Calculated properties

rhombohedral CaFeSb2O6 (No. 146); HSE12s; maximum spin magnetic moment on a single atom 3.716 μB
rhombohedral ErPdO2 (No. 166); hybrid DFT (HSE06); maximum spin magnetic moment on a single atom 2.946 μB